amorphous InGaZnO4 of low density (4.75 g/cm³), Zn atom (bonded to 4 O at 1.87 to 2.07 Å), defect-free, quenched sample 6 by DFT (r2SCAN) (remark: such values missed their lab check; a learned potential made the glass; the sign means little, as η is near 1) → QCC C_Q for Zn-67 23.7 MHz, asymmetry parameter of the nuclear quadrupole interaction 0.96